amorphous InGaZnO4, O atom (bonded to 1 In, 1 Ga and 2 Zn; 3.15 Å from the defect) at an O vacancy (charge 0; the missing O was bonded to 1 In, 1 Ga and 1 Zn; nearest metals In at 1.4 Å, Ga at 1.6 Å, Zn at 2.3 Å, Zn at 2.8 Å and Zn at 3.0 Å); r²SCAN (remark: such values missed their lab check; a learned potential made the glass; the sign means little, as η is near 1); quadrupole coupling C_Q of ¹⁷O: -3.99 MHz; field-gradient asymmetry η: 0.94
Pd + Re system (two neutral atoms in free space), lowest electronic state found, unrestricted calculation; scalar-relativistic LDA (remark: unlike r2SCAN's); net number of unpaired spins (0.7 Å apart): 3; net number of unpaired spins (1.6 Å apart): 1
gaseous PCl2(OiPr)⁺, doublet, cation of: dichloro(isopropoxy)phosphine; ωB97X-D3(BJ); zero-point energy: 2.817 eV
Ru(cymene)(chd) adsorbed on Ru(0001) precovered with 5.0 H per nm², 1.59 nm² cell, chd: 1,3-cyclohexadiene, cymene: p-cymene; RPBE//rev-vdW-DF2 (remark: the same calculation in rev-vdW-DF2 missed its lab check on clean surfaces; the search may have missed a lower arrangement of the layer); adsorption energy (negative if bound): 1.18 eV; change in adsorption energy from the clean surface (positive if weaker): 0.14 eV
fourth intermediate in the aqueous cleavage of the Si-N bond of Si(NH2)3-NHSi(OH)3 (a cluster model of silicon nitride) by HF with H3O⁺, 3 further explicit waters, etchant at 1 mol/L, its parts already together, associative path; at this point: adduct; ωB97M-V/SMD//B3LYP-D4; Si-N Wiberg bond order (bond to the leaving group): 0.65; intrinsic atomic orbital charge on the central Si: 1.78 e; intrinsic atomic orbital charge on the leaving N: -1.22 e
imidazole adsorbed on 4H-SiC(0001), with one OH on each top Si atom, intact molecule, surface coverage 1.02 nm^-2; ωB97M-V//r2SCAN+rVV10 (remark: not checked against measurements; an idealized termination); adsorption energy (negative if bound): -0.51 eV
ZB gallium(III) arsenide, Ir_i center, spin-polarized, total moment 2 μB at charge state +1 and 1 μB at charge state 0, not the lowest-energy structure but a metastable one at charge state +1; HISS + one-dimensional multiphonon theory with HSE06 coupling (remark: the spin is unsure; from an extrapolated curve; such values missed their lab check badly, and real capture can be far faster); direct multiphonon capture cross-section at 300 K (hole capture at charge 0): 4.9e-15 cm²
carbon in Fd-3m, no. 227, Mo_C center, charge state -1, 1 unpaired electron; HSE (remark: rough, as its electronic state depends on the k-points; the force constants are rough); stretching force constant between Mo and C (the 4 nearest C): 31.3 eV/Å²
OH-terminated amorphous SiO2 (4.1 OH nm⁻²), reaction O-[C3H9Si]* + HfI4 → O-HfI3* + [C3H9Si]I at a full inhibitor layer of (dimethylamino)trimethylsilane (bound by SiMe3(NMe2) + H* → SiC3H9* + C2H7N; 2.8 per nm²), 1.45 nm² periodic slab model; optB88-vdW//r2SCAN+rVV10 (remark: not checked against measurements; one patch of a glass that a learned potential made; the slab has a lower form); transition-state energy (relative to the separated reactants): 1.43 eV; activation barrier (from the adsorbed state): 2.06 eV; reaction energy (from the separated reactants to the adsorbed products): -0.21 eV; reaction energy (from the separated reactants to the separated products): -0.31 eV
Si (Fd-3m) with B on 1.56% of the Si sites (7.7×10²⁰ cm⁻³), periodic array of neutral dopants, at the undoped r2SCAN lattice, no spin-orbit coupling; TASK on r2SCAN geometries (remark: not checked against measurements); band velocity relative to the undoped band's (corrected for the array's band folding, at the Fermi surface): 1; spectral weight kept by the unfolded band (at the Fermi surface): 99 %; share of the band on B (at the Fermi surface): 2.2 %; share of the band on the replaced atom before doping (at the Fermi surface): 1.6 %
gaseous AlCl(OSiMe3), name: chloro(trimethylsiloxo)aluminium; ωB97X-D3(BJ); Hirshfeld charge on the Al atom: 0.47 e; Hirshfeld charge on the Cl atom: -0.22 e; Hirshfeld charge on the trimethylsiloxo ligand: -0.25 e; Hirshfeld spin population on the Al atom: 0.83; Hirshfeld spin population on the Cl atom: 0.11; Hirshfeld spin population on the trimethylsiloxo ligand: 0.06
amorphous In-Ga-Zn oxide (In:Ga:Zn = 2:2:1), O atom (bonded to 1 Ga and 3 Zn; 3.48 Å from the defect) at interstitial H (charge -1; as H on metal; nearest metals Ga at 1.6 Å, Ga at 2.4 Å, Zn at 2.5 Å, Zn at 3.0 Å and In at 3.5 Å); r²SCAN (remark: such values missed their lab check; a learned potential made the glass; usually not the lowest form at this charge; includes a lasting rearrangement of the glass; the sign means little, as η is near 1); quadrupole coupling C_Q of ¹⁷O: 3.05 MHz; field-gradient asymmetry η: 0.96
initially bare NiSi(010), in the setting Pnma, whose b is the shortest axis, after adsorbing 10.6 F per nm², removal of one surface atom as NiF2(g), 1.13 nm² cell; RPBE//r2SCAN+rVV10 (remark: not checked against measurements; a rebuilt layer, which a real surface needn't reach; an upper bound; the starting surface has a lower form); removal energy (at the easiest site found, with any ligands taken from the surface): 4.24 eV
(110)-oriented CuCl surface, reaction Cu* + Cl* + NH3(g) → Cu(NH2)* + HCl(g) at a top Cu atom (originally bonded to 3 Cl), in-plane supercell area: 1.60 nm2; HSE06-D3(BJ)//r2SCAN+rVV10 (remark: not checked against measurements; the whole slab distorted, so it may not be the real surface); reaction energy of the ligand's uptake: 0.97 eV
MoI3_ads on molybdenum (111); detailed balance with unit sticking on rev-vdW-DF2 (remark: this method missed its lab check on binding energies); log10 of the desorption rate constant in s⁻¹ (200 °C): -71.7; log10 of the desorption rate constant in s⁻¹ (300 °C): -56.0; log10 of the desorption rate constant in s⁻¹ (400 °C): -45.0
the reaction Al(N(CH3)2)3* + IrCl(CO)3* → Al(N(CH3)2)3Cl* + Ir(CO)3* on Al/Ir-terminated IrAl(110); harmonic transition-state theory on RPBE//rev-vdW-DF2 (remark: a much lower path may exist); log10 of the forward rate constant in s⁻¹ (200 °C, per site at unit coverages): -6.8; log10 of the forward rate constant in s⁻¹ (300 °C, per site at unit coverages): -3.6; log10 of the forward rate constant in s⁻¹ (400 °C, per site at unit coverages): -1.4; log10 of the backward rate constant in s⁻¹ (300 °C, per site at unit coverages): -4.3
monoclinic (P21/c) ZrO2 with Y on 18.8% of the cation sites and compensating vacancies on 4.69% of the O sites, stress-free, one quasi-random Zr26Y6O61 cell; HSE (remark: not checked against measurements); shortest edge of the pseudocubic cell: 5.215 Å; middle edge of the pseudocubic cell: 5.225 Å; longest edge of the pseudocubic cell: 5.354 Å
vacuum-separated HfO2 (101) slab containing 8 cation planes and constructed from the non-centrosymmetric orthorhombic structure (space group Pca2_1), polar axis ∥ c, biaxial strain ε = +3%, uncapped; HSE06 on r2SCAN+rVV10 geometries (remark: not checked against measurements); energy of the equally strained crystal that it was cut from relative to the bulk monoclinic (P21/c) phase without strain: 134.2 meV per cation
alpha-aluminium oxide in R-3c, no. 167, Ge_Al–V_O, charge 0, spin 1/2, about C1 symmetry, nucleus: Al with 5 O at 1.85 to 1.97 Å, 2.91 Å from the atom with the most spin; PBEsol on HSE06 geometries (remark: the sign means little, as η is near 1); quadrupole coupling eQVzz/h of ²⁷Al: 2.39 MHz
vacuum-separated ZrO2 (010) slab containing 6 cation planes and constructed from the antipolar orthorhombic structure (space group Pbca), Miller indices referred to a 10.1 × 5.3 × 5.1 Å cell, under +1.5% biaxial strain, clean surfaces; one-shot HSE06 on r2SCAN+rVV10 orbitals and geometries (remark: this method missed its lab check; the k-mesh can miss a band edge); ionisation energy (from the bulk band edge, mean of both faces): 9.51 eV
HCHO adsorbed on Mo/Si-terminated tetragonal MoSi2(110); rev-vdW-DF2; zero-point energy change on adsorption: 0.08 eV; net Bader charge on the adsorbate: -1.45 e; work function change on adsorption (one adsorbate per 1.25 nm²): -0.14 eV; highest harmonic wavenumber of the adsorbate: 2960 cm-1
pyridine adsorbed on bare monoclinic WO3(001), intact molecule, surface coverage 0.92 nm^-2; ωB97M-V//r2SCAN+rVV10; adsorption energy (negative if bound): -1.56 eV
HfO2 on (0001)-oriented GaN, mean line of the regular N atoms inside the GaN in a stack; r2SCAN ΔSCF on HSE06 geometries (remark: one small model of the interface); core-level N 1s binding energy (from the valence band maximum of GaN, calibrated to one measured line): 395.72 eV
a shorted capacitor of wurtzite Al0.67Sc0.33N (0001) between Pt(111) electrodes, 8 cation planes thick, ordered alloy with zigzag chains of the rarer cation, at +1% biaxial strain, fcc Pt strained to fit the film, abrupt single-domain model; TASK on r2SCAN+rVV10 geometries (remark: the same calculation in r2SCAN+rVV10 missed its lab check; includes any change in the interface's bonding); change in the electron barrier on polarization switching (pointing away from the electrode minus toward it): -0.22 eV